At the HSE12s level, BeCdSi2As4 (I-4, #82) (remark: doubtful) shows an average electron effective mass of 0.32 m0.
According to r2SCAN, InGa2Al3As6 (P3m1) (-1.6% uniaxial strain along [11-20]) has an average electron effective mass of 0.16 m0.
According to PBEsol, Na2ScInCl6 (R3, #146) (+2.25% [1-100] uniaxial strain, lateral dimensions fixed) (remark: doubtful) has an average electron effective mass of 4.81 m0.
At the MS2 level, AuAlSiSe4 (I-4) shows an average electron effective mass of 0.20 m0.
At the PBEsol level, Mg2PtO4 (Cmmm) (remark: doubtful) shows an average electron effective mass of 0.91 m0.
At the rVV10 level, FeOBr (P2/c, #13) (remark: doubtful: the gap is so narrow that the bands may be inverted) shows an average electron effective mass of 2.08 m0.
At the r2SCAN+rVV10 level, SrGe2I6 (C2/m) (-2% biaxial strain in the (001) plane) shows an average electron effective mass of 0.45 m0.
According to r2SCAN+D3(BJ), C16H10ZnN4O2 (P-1, #2) (uniaxial strain ∥ [100]: +1.2%) (remark: doubtful: the cell isn't fully relaxed) has an average electron effective mass of 6.02 m0.